Calculated properties

With rev-vdW-DF2//r²SCAN+rVV10, we obtain for the reaction HfCp(NMe2)3 → C11H22HfN3* + H* (by C-H scission; HfCp(NMe2)3 = (cyclopentadienyl)tris(dimethylamido)hafnium) at a full inhibitor layer of trichloro(propyl)silane (bound by Si(nPr)Cl3 → SiC3H7Cl2* + Cl*; 2.0 per nm²) on bare Cu(111) slab (1.48 nm² cell) (remark: not checked against measurements; the inhibitors move aside, over an unknown barrier) an apparent activation energy relative to the separated reactants of 0.12 eV, an activation barrier relative to the adsorbed state of 0.87 eV and a ΔE_TS = E_TS(with inhibitor) − E_TS(without inhibitor), best site on each surface of 0.47 eV.
Calculations on the transition state of the gas-phase ligand exchange Ir(MeCp)(chd) + AlCl3 → Ir(chd)Cl + Al(MeCp)Cl2 (singlet path, step 1 of 2; chd: 1,3-cyclohexadiene) with ωB97X-D3(BJ) yield an Al–C distance (bond formed in the reaction) of 2.12 Å and a bond order (Mayer) of the Al–C bond formed on going from reactants to products of 0.67.
With r²SCAN + transition-state theory with a kT/h prefactor, we obtain for an N dangling bond (backed by two Si) near the interface of Si3N4 on the polar faces of GaN (1.8 Å into the amorphous Si3N4 from interface 2, the N face, (000-1), of GaN against Si3N4, total charge 0, reaction: N-H → bare N + H on a nearby anion) (remark: one path at one site in one model; not checked against measurements) a log10 of the forward rate constant (s⁻¹) from the ZPE-corrected barrier at 125 °C of -0.3, a log10 of the forward rate constant (s⁻¹) from the ZPE-corrected barrier at 400 °C of 5.4, a log10 k_−1 (k_−1 in s⁻¹, reverse step, ZPE-corrected) at 125 °C of 1.0 and a log10 k_−1 (k_−1 in s⁻¹, reverse step, ZPE-corrected) at 400 °C of 6.1.
Calculations on free-electron attachment to vapor-phase CH3CCl3 releasing one hydrogen atom and leaving CCl3CH2⁻ as a loosely bound adduct of its fragments (parent molecule: 1,1,1-trichloroethane) with PBE0-D3(BJ)//ωB97X-D3(BJ) (remark: not checked against measurements) yield a thermochemical threshold E_th(0 K) of 0.91 eV.